Computed values

B-niobium(V) oxide in C2/c, substitutional hydrogen on the oxygen site (HO), 8f Wyckoff site, 2 Nb neighbours, mean distance 1.94 Å; DFT-HSE06 (remark: the host's gap is unsure; this method missed its lab check); donor level (0/1+) below E<sub>c</sub> 0.41 eV
F_O defect in a-Ga-Zn-O (Ga/Zn = 1/1), O site, first shell in the undefected cell: 2 Ga at 1.85, 1.89 Å + 2 Zn at 2.12, 2.25 Å; DFT-HSE06 (remark: a learned potential made the glass; not checked against measurements; one site in one model); transition level (1-/1+) below E<sub>c</sub> -0.21 eV
an interstitial O2 molecule in amorphous In-Ga-Zn oxide (In:Ga:Zn = 4:2:3), at a site beside a void where it rests at charge 0 as a triplet O2 molecule, with O bonded to Zn at 2.32 Å, Zn at 2.37 Å, and O bonded to Zn at 2.23 Å; DD-PBE0 (remark: a learned potential made the glass; not checked against measurements, and a related check on crystals missed; one site in one model; includes a lasting rearrangement of the glass); double acceptor level (2-/1-) below E<sub>c</sub> 0.61 eV
a-InGaZnO (In:Ga:Zn = 2:3:1) with one O atom replaced by N, 3-fold O site, pre-defect distances 1.81/1.87 Å to Ga and 2.25 Å to In; DD-PBE0 (remark: a learned potential made the glass; not checked against measurements, and a related check on crystals missed; one site in one model); transition level (1-/1+) below E<sub>c</sub> 1.46 eV
O at an interstitial site in amorphous In-Ga-Zn oxide (In:Ga:Zn = 2:1:2 at. ratio), at a site where it rests at charge 0 as a peroxide ion, with O bonded to Ga at 1.97 Å, In at 2.24 Å, and O bonded to Zn at 1.98 Å, Zn at 2.00 Å, Zn at 2.43 Å; HSE06 (relaxed in HSE06) (remark: a learned potential made the glass; not checked against measurements, and a related check on crystals missed; one site in one model; includes a lasting rearrangement of the glass); acceptor level (1-/0) below E<sub>c</sub> 0.41 eV; acceptor level (1-/0) above E<sub>v</sub> 1.85 eV
rhombohedral lithium niobate in R3c, substitutional tungsten on the niobium site (WNb); DD-RSH-CAM (remark: spin-orbit coupling matters here, and is left out; less sure for a partly filled d or f shell; the carriers may be the host's own; a charge may not be stable); double acceptor level (2-/1-) below E<sub>c</sub> 0.45 eV
H_i defect in amorphous In-Y oxide, cation ratio In:Y = 5:1, site-averaged; DFT-HSE06 (remark: a learned potential made the glass; not checked against measurements; the RPA puts such levels lower in energy); depth of the (+1/-1) level below the conduction band edge with only the hydride included in charge state -1 -0.92 eV
F on O's site in amorphous In-Ga-Zn oxide (In:Ga:Zn = 1:4:1), at an O site originally bonded to Ga at 1.82 Å, Ga at 2.03 Å, Ga at 2.18 Å, In at 2.34 Å; DFT-HSE06 (remark: a learned potential made the glass; not checked against measurements; one site in one model); transition level (1-/1+) below E<sub>c</sub> -0.22 eV
an O vacancy in amorphous In-Sn-Zn oxide (In:Sn:Zn = 4:1:1), mean over sites; DD-PBE0 (remark: a learned potential made the glass; not checked against measurements; some of its traps are shallow in r2SCAN, and may ionise in a larger cell; leaves out sites that trap nothing; at some sites another trap is over 1 eV lower); transition level (0/2+) below E<sub>c</sub> -0.38 eV; E<sub>C</sub> − ε(+2/0) after any downhill hop in each charge state -0.55 eV; +2/0 transition level below the conduction band, with both charges kept at one site 0.00 eV
O_i defect in amorphous In-Ga oxide, cation ratio In:Ga = 1:1, at a site where it relaxes in charge state 0 to a peroxide ion, with O–In bonds of 2.26, 2.31 and 2.41 Å on one O and 2.16 and 2.30 Å on the other; HISS (remark: a learned potential made the glass; not checked against measurements, and a related check on crystals missed; a single hole may be bound too weakly; one site in one model; a lower form of another sort isn't counted); acceptor level (1-/0) below E<sub>c</sub> 0.81 eV; double acceptor level (2-/1-) below E<sub>c</sub> 2.13 eV; acceptor level (1-/0) above E<sub>v</sub> 2.75 eV; double acceptor level (2-/1-) above E<sub>v</sub> 1.44 eV
O vacancy occupied by a single H atom in amorphous In-Ga-Sn-O (In:Ga:Sn = 1:1:1), site-averaged; HISS (remark: a learned potential made the glass; not checked against measurements; some of its traps are shallow in r2SCAN, and may ionise in a larger cell; at some sites another trap is over 1 eV lower); transition level (1-/1+) below E<sub>c</sub> -0.43 eV; E<sub>C</sub> − ε(+1/-1) after any downhill hop in each charge state -0.50 eV
(O<sub>2</sub>)_i in a-InZnO (In:Zn = 1:1), at a site beside a void where it rests at charge 0 as a triplet O2 molecule, with O bonded to no metal, and O bonded to In at 2.41 Å, In at 2.62 Å; DFT-HSE06 (remark: a learned potential made the glass; not checked against measurements, and a related check on crystals missed; one site in one model); transition level (2-/0) below E<sub>c</sub> 0.40 eV; acceptor level (1-/0) below E<sub>c</sub> 0.84 eV; double acceptor level (2-/1-) below E<sub>c</sub> -0.05 eV
HZO in Cmmm, substitutional bromine on the oxygen site (BrO), at the 4g position coordinated by 1 Hf and 2 Zr atoms, mean bond length 2.10 Å; DD-RSH-CAM (remark: a lower state may be missing; a charge may not be stable; this method missed its lab check); donor level (0/1+) below E<sub>c</sub> 0.74 eV; acceptor level (1-/0) below E<sub>c</sub> 0.68 eV
O at an interstitial site in amorphous In-Ga-Zn oxide (In:Ga:Zn = 1:1:2 at. ratio), at a site where it rests at charge 0 as a peroxide ion, with O bonded to Zn at 1.97 Å, In at 2.17 Å, and O bonded to Zn at 2.06 Å, Zn at 2.06 Å, Zn at 2.41 Å; DFT-HSE06 (remark: a learned potential made the glass; not checked against measurements, and a related check on crystals missed; a single hole may be bound too weakly; one site in one model); acceptor level (1-/0) below E<sub>c</sub> 0.30 eV; double acceptor level (2-/1-) below E<sub>c</sub> 1.32 eV; acceptor level (1-/0) above E<sub>v</sub> 2.26 eV; double acceptor level (2-/1-) above E<sub>v</sub> 1.25 eV
molybdenite (molybdenum disulphide) in P6<sub>3</sub>/mmc, nickel interstitial (Ni<sub>i</sub>); DFT-HSE06 (remark: a lower state may be missing; less sure for a partly filled d or f shell; this method missed its lab check); donor level (0/1+) below E<sub>c</sub> 0.87 eV
ferroelectric lithium tantalate, substitutional titanium on the lithium site (TiLi); DD-RSH-CAM (remark: less sure for a partly filled d or f shell; a charge may not be stable; this method missed its lab check); donor level (0/1+) below E<sub>c</sub> 0.57 eV; acceptor level (1-/0) below E<sub>c</sub> 0.45 eV
self-trapped holes (a peroxide at charge +2) in amorphous Ga-Zn oxide (Ga:Zn = 5:1), mean over sites at the top of the valence band; HSE06 (relaxed in HSE06) (remark: a learned potential made the glass; not checked against measurements, and a related check on crystals missed); transition level (0/2+) below E<sub>c</sub> 2.57 eV; double donor level (1+/2+) below E<sub>c</sub> 2.28 eV; donor level (0/1+) below E<sub>c</sub> 2.86 eV; transition level (0/2+) above E<sub>v</sub> 0.89 eV; double donor level (1+/2+) above E<sub>v</sub> 1.18 eV; donor level (0/1+) above E<sub>v</sub> 0.59 eV
V_O defect in amorphous Sn-Zn oxide, Sn/Zn = 2/1, site-averaged; HSE06 (relaxed in HSE06) (remark: a learned potential made the glass; not checked against measurements; the RPA puts such levels lower in energy; some of its traps are shallow in r2SCAN, and may ionise in a larger cell); transition level (0/2+) below E<sub>c</sub> -0.37 eV; E<sub>C</sub> − ε(+2/0) after any downhill hop in each charge state -0.56 eV; +2/0 transition level below the conduction band, with both charges kept at one site -0.08 eV
H_i defect in amorphous In-Si oxide, cation ratio In:Si = 14:1, number of atoms: 152, sample index: 4; DFT-HSE06 (remark: a learned potential made the glass; not checked against measurements; the RPA puts such levels lower in energy); level depth E<sub>C</sub> − ε(+1/-1) with each charge at its own most stable site (charge -1 limited to the hydride form) -1.43 eV; thermodynamic (+1/-1) level measured downwards from the conduction band minimum, with the site optimized separately for each charge state -0.90 eV
O on N's site beside O on N's site in free-standing monolayer h-BN; dielectric-dependent range-separated hybrid r2SCAN (remark: the conduction band edge is a weakly bound state; such values missed their lab check); double donor level (1+/2+) below E<sub>c</sub> 5.69 eV; donor level (0/1+) below E<sub>c</sub> 3.96 eV; acceptor level (1-/0) below E<sub>c</sub> 0.91 eV
Cl on O's site in amorphous In-Zn oxide (In:Zn = 1:5), at an O site originally bonded to Zn at 1.96 Å, Zn at 1.99 Å, Zn at 2.01 Å, Zn at 2.09 Å; DFT-r2SCAN (remark: a learned potential made the glass; not checked against measurements; one site in one model; one of its charges may have a lower form; the ion has left its site, so it's more like an interstitial near a neutral vacancy; in a larger cell the conduction band may take its electrons; includes a lasting rearrangement of the glass); transition level (1-/1+) below E<sub>c</sub> -1.43 eV
V_O defect in amorphous In-Nb oxide, In/Nb = 5/1, site-averaged; DFT-r2SCAN (remark: a learned potential made the glass; not checked against measurements; the RPA puts such levels lower in energy; single trapped electrons weren't searched, and may be lower in hybrids; at some sites another trap is over 1 eV lower); +2/0 transition level below the conduction band, with both charges kept at one site -0.31 eV
a-InGaZnO (In:Ga:Zn = 2:1:1) with one O atom replaced by F, parent site O, CN = 3: Ga (1.84 Å), Zn (1.86 Å), In (2.14 Å); HISS (remark: a learned potential made the glass; not checked against measurements; one site in one model; one of its charges may have a lower form; includes a lasting rearrangement of the glass; in a larger cell the conduction band may take its electrons); transition level (1-/1+) below E<sub>c</sub> -0.77 eV
O_i defect in amorphous Ga-Zn oxide, cation ratio Ga:Zn = 1:2, at a site where it rests at charge 0 as a peroxide ion, with O bonded to Ga at 1.97 Å, Zn at 2.29 Å, and O bonded to Zn at 2.05 Å, Ga at 2.11 Å, Zn at 2.21 Å; DFT-r2SCAN (remark: a learned potential made the glass; not checked against measurements, and a related check on crystals missed; the RPA puts such levels lower in energy; one site in one model); transition level (2-/0) below E<sub>c</sub> 0.87 eV
H at an interstitial site in amorphous In-Ga-Mg oxide (In:Ga:Mg = 1:1:1 at. ratio), number of atoms: 154, sample index: 3; DFT-HSE06 (remark: a learned potential made the glass; not checked against measurements; the RPA puts such levels lower in energy); level depth E<sub>C</sub> − ε(+1/-1) with each charge at its own most stable site (charge -1 limited to the hydride form) -0.57 eV; thermodynamic (+1/-1) level measured downwards from the conduction band minimum, with the site optimized separately for each charge state -0.25 eV
(O<sub>2</sub>)_i in a-InGaO (In:Ga = 1:5), adjacent to a void, where the charge 0 state is a triplet O<sub>2</sub> molecule with no metal bound to either O; DD-PBE0 (remark: a learned potential made the glass; not checked against measurements, and a related check on crystals missed; one site in one model); transition level (2-/0) below E<sub>c</sub> 1.19 eV; acceptor level (1-/0) below E<sub>c</sub> 0.98 eV; double acceptor level (2-/1-) below E<sub>c</sub> 1.39 eV
H_i defect in amorphous In-Hf oxide, cation ratio In:Hf = 5:1, number of atoms: 155, sample index: 4; HSE06 (relaxed in HSE06) (remark: a learned potential made the glass; not checked against measurements; the RPA puts such levels lower in energy); level depth E<sub>C</sub> − ε(+1/-1) with each charge at its own most stable site (charge -1 limited to the hydride form) -0.94 eV; thermodynamic (+1/-1) level measured downwards from the conduction band minimum, with the site optimized separately for each charge state -0.18 eV
an O vacancy in amorphous In-Zn oxide (In:Zn = 5:1), mean over 4 sites with 4 In around the O site; DFT-HSE06 (remark: a learned potential made the glass; not checked against measurements; the RPA puts such levels lower in energy; some of its traps are shallow in r2SCAN, and may ionise in a larger cell; leaves out sites that trap nothing; at some sites another trap is over 1 eV lower); E<sub>C</sub> − ε(+2/0) after any downhill hop in each charge state -0.96 eV
interstitial H in amorphous In-Sn oxide (In:Sn = 5:1), 155-atom sample no. 5; HISS (remark: a learned potential made the glass; not checked against measurements); level depth E<sub>C</sub> − ε(+1/-1) with each charge at its own most stable site (charge -1 limited to the hydride form) -1.25 eV; thermodynamic (+1/-1) level measured downwards from the conduction band minimum, with the site optimized separately for each charge state -0.96 eV
an O vacancy in amorphous Ga-Sn oxide (Ga:Sn = 1:1), mean over sites; DFT-r2SCAN (remark: a learned potential made the glass; not checked against measurements; the RPA puts such levels lower in energy; some of its traps are shallow in r2SCAN, and may ionise in a larger cell; at some sites another trap is over 1 eV lower); transition level (0/2+) below E<sub>c</sub> -0.23 eV; E<sub>C</sub> − ε(+2/0) after any downhill hop in each charge state -0.34 eV; +2/0 transition level below the conduction band, with both charges kept at one site 0.00 eV
O_i defect in amorphous Ga-Zn oxide, cation ratio Ga:Zn = 2:1, peroxide site (stable at charge 0), O(1) coordinated by Ga 1.96 Å, Zn 2.02 Å, O(2) by Zn 1.98 Å, Ga 1.98 Å; DFT-r2SCAN (remark: a learned potential made the glass; not checked against measurements, and a related check on crystals missed; the RPA puts such levels lower in energy; one site in one model; includes a lasting rearrangement of the glass); transition level (2-/0) below E<sub>c</sub> 1.44 eV
an O vacancy in amorphous In-Ga-Zn oxide (In:Ga:Zn = 3:2:1), mean over samples; HSE06 (relaxed in HSE06) (remark: a learned potential made the glass; not checked against measurements; the RPA puts such levels lower in energy); thermodynamic (+2/0) level measured downwards from the conduction band minimum, with the site optimized separately for each charge state -0.17 eV